scalar-relativistic ωB97M-V run on free pair of neutral lithium and indium atoms, collision treated classically, repulsive wall only, lowest state found, as a function of relative translational energy (remark: not checked against measurements) finished: cross section for momentum transfer at an energy of 100 eV = 2.17 Å², cross section for momentum transfer at an energy of 300 eV = 1.12 Å², cross section for momentum transfer at an energy of 1000 eV = 0.472 Å², cross section for momentum transfer at an energy of 3000 eV = 0.189 Å²
scalar-relativistic LDA run on an isolated pair of neutral Al and Ta atoms, lowest electronic state found, classical scattering by the repulsive part of the potential, by centre-of-mass energy (remark: not checked against measurements) finished: cross section for momentum transfer at an energy of 100 eV = 3.85 Å², cross section for momentum transfer at an energy of 300 eV = 2.32 Å², cross section for momentum transfer at an energy of 1000 eV = 1.18 Å², cross section for momentum transfer at an energy of 3000 eV = 0.601 Å²
scalar-relativistic PBE0 run on W + W system (two neutral atoms in free space), collision treated classically, repulsive wall only, lowest state found, as a function of relative translational energy (remark: not checked against measurements) finished: cross section for momentum transfer at an energy of 100 eV = 4.92 Å², cross section for momentum transfer at an energy of 300 eV = 3.43 Å², cross section for momentum transfer at an energy of 1000 eV = 2.11 Å², cross section for momentum transfer at an energy of 3000 eV = 1.26 Å²
scalar-relativistic PBE0 run on free pair of neutral fluorine and cesium atoms, collision treated classically, repulsive wall only, lowest state found, as a function of relative translational energy (remark: not checked against measurements) finished: cross section for momentum transfer at an energy of 100 eV = 3.28 Å², cross section for momentum transfer at an energy of 300 eV = 2.04 Å², cross section for momentum transfer at an energy of 1000 eV = 1.00 Å², cross section for momentum transfer at an energy of 3000 eV = 0.463 Å²